Computed values

PET-OMat-S (machine-learned potential) gives FeLuNO (P4/mmm) a wavenumber of the lowest-lying optical phonon at the Brillouin zone centre (negative if imaginary) of 126.5 cm^-1.
HSE06 predicts that Cr substituting for B in Mg3BN3 (P63/mmc) (1 in 8) has a calculated widest gap in the density of states around E$_{F}$ of 1.163 eV, a calculated energy gap between occupied and unoccupied states of 1.163 eV, a total spin moment per cell of 3 μ_B and a largest single-site spin moment (m$_{max}$) of 2.946 μ_B.
r²SCAN+D4 gives a neutral missing Mg atom (site 2 of 2) in magnesium sulphide (MgS) (Pmmn) (72-atom simulation cell) a total spin moment per cell of 2 μ_B and a largest single-site spin moment (m$_{max}$) of 0.356 μ_B.
PBEsol predicts that In replacing Tl (site 1 of 2) in francium thallium iodide FrTl$_{3}$I$_{4}$ (Cmmm) (substituted fraction x = 1/12) has a substitutional energy of 0.4 eV.
r²SCAN gives Ni$_{4}$Mn$_{4}$Pd$_{4}$CoFe$_{3}$ (P2/m) (remark: doubtful: it includes the strain energy of another functional's geometry) an E$_{f}$ of 0.0 eV atom⁻¹.
SevenNet-l3i5 (machine-learned potential) predicts that a neutral Sb vacancy (next to 1 Al and 3 Ga) in Ga3AlP2Sb2 (Pm) (32-atom cell, from the pure elements) has a formation energy E$_{f}$ of 1.7 eV.
PBEsol gives the scandium chromium telluride ScCr$_{2}$Te$_{4}$ (C2/m) (remark: without LO-TO splitting) a highest optical phonon frequency at Γ of 245 cm^-1.
vdW-DF2 gives a sheet of HfTeSe4 (P2/m) (3 layers) an ionization energy of 5.9 eV.
PBEsol predicts that neutral S on the Mg site in magnesium chromium cobalt sulfide Mg$_{2}$CrCo$_{3}$S$_{8}$ (R$\bar{3}$m) (28-atom simulation cell) (remark: not the ground state; doubtful: the moment doesn't fit the electron count, so bands are partly filled on this k-mesh) has a calculated energy gap between occupied and unoccupied states of 0.000 eV.
r²SCAN predicts that a neutral missing Br atom in a sheet of yttrium(III) bromide (YBr$_{3}$) (32-atom simulation cell) has a total spin moment per cell of 1 μ_B.
HSE06 gives the ordered Ta$_{0.875}$Nb$_{0.125}$ (100) surface (I4/mmm) (9.3 Å thick layer) a calculated electronic band gap of 0.0 eV.
PBEsol predicts that a neutral missing Ba atom (13-fold site) in barium gallium oxide Ba$_{4}$GaO (Pmn2$_{1}$) (24-atom simulation cell) (remark: doubtful: a label or description may not fit the structure that was computed) has a DOS within ~0.4 eV of E$_{F}$ of 0.963 states/eV per atom.
r²SCAN+SOC gives a (001) film of Pt2Cu (about 11 Å thick, with Ni for the outermost Pt) an electron work function of 4.6 eV.
rVV10 gives a freestanding sheet of Sn$_{2}$V$_{2}$S$_{3}$Se$_{5}$ (Cm) (2 monolayers) a DOS within ~0.2 eV of E$_{F}$ of 0.455 states/eV per atom, a spin polarisation near the Fermi level of -3.27 % and a largest single-site spin moment (m$_{max}$) of 0.381 μ_B.
SCAN gives the titanium tantalum germanide TiTaGe (I4/mmm) a DOS within ~0.4 eV of E$_{F}$ of 0.579 states/eV per atom.
PBEsol gives Co replacing Si (site 3 of 6) in GeSi$_{3}$C (R3m) (substituted fraction x = 1/18) (remark: doubtful: it relaxed to a cell whose proportions differ from the given one's by over 8%) a DOS within ~0.4 eV of E$_{F}$ of 0.201 states/eV per atom.
PET-OMat-S (machine-learned potential) predicts that the Sc$_{5}$As$_{4}$Se (110) surface (I4/m) (6.0 Å thick layer) has a surface energy of 1.1 J/m².
HSEsol predicts that Au replacing Rh in V$_{6}$RhGa intermetallic (Pm$\bar{3}$) (substituted fraction x = 1/4) has a DOS within ~0.4 eV of E$_{F}$ of 0.721 states/eV per atom.
HISS+SOC gives the (110) face of barium palladium oxide BaPdO$_{3}$ (C2/m) (9.7 Å thick layer) a calculated minimum direct band gap of 4.238 eV.
OFR2 gives a neutral missing Se atom (site 1 of 6) in cadmium zinc selenide Cd$_{5}$ZnSe$_{6}$ (P3m1) (36-atom supercell, referenced to the pure elements) (remark: doubtful: it includes the strain energy of another functional's geometry) a formation energy E$_{f}$ of 3.0 eV.
r²SCAN predicts that Zn replacing Ni in Pd$_{4}$NiCuSn$_{2}$ intermetallic (Pmmm) (substituted fraction x = 1/4) has a lattice parameter a of 3.965 angstrom, a b-axis lattice constant of 4.005 angstrom, a cell parameter along the c axis of 7.699 angstrom, a mean dopant-site bond length (CN = 12) of 2.759 angstrom and a per-atom volume change ΔV/V$_{0}$ of 1.156 %.
rev-vdW-DF2 predicts that Te replacing Se (site 1 of 4) in GeBi$_{4}$Se$_{7}$ (P$\bar{3}$m1) (substituted fraction x = 1/21) has a substitutional energy of 0.6 eV.
r²SCAN+rVV10 gives a sheet of orthorhombic PdS2 (Pbca) (1 layer) an energy of cleavage of 0.4 J/m².
LDA gives the (110) face of titanium carbide Ti$_{6}$C$_{5}$ (C2/m) (4.4 Å thick layer) (remark: doubtful: it includes the strain energy of another functional's geometry) a surface energy of 3.2 J/m².
M06-SX predicts that antiperovskite SnCa$_{3}$O has a calculated electronic band gap of 0.4 eV.
PBEsol gives the (110) surface of La5Cu4Zn (P4/mmm) (10.2 Å film) an electron work function of 2.8 eV.
PET-OMat-S (machine-learned potential) gives a neutral missing Ag atom (site 1 of 2) in CrAu$_{12}$Ag$_{3}$ intermetallic (P4/mmm) (32-atom supercell, referenced to the pure elements) a formation energy E$_{f}$ of 0.6 eV.
LDA gives a neutral Cu-on-Al antisite (site 2 of 3) in IrNiCu2Al4 (Cmm2) (32-atom cell, from the pure elements) (remark: doubtful: it includes the strain energy of another functional's geometry) a formation energy E$_{f}$ of 0.4 eV.
HSE06 predicts that Y$_{6}$As$_{5}$Bi (C2/m) has a calculated electronic band gap of 0.0 eV.
PBEsol predicts that Sc replacing Nb in Nb$_{2}$Zn$_{3}$Ga intermetallic (R$\bar{3}$m) (substituted fraction x = 1/8) has a DOS within ~0.4 eV of E$_{F}$ of 0.501 states/eV per atom.
PBEsol gives the cesium scandium cadmium chloride CsScCdCl$_{6}$ (P312) (remark: doubtful) a m$_{e}$* of 1.53 m_0.
r²SCAN gives the (110) face of ScTiIrNi intermetallic (F$\bar{4}$3m) (6.6 Å thick layer) a surface energy of 1.6 J/m².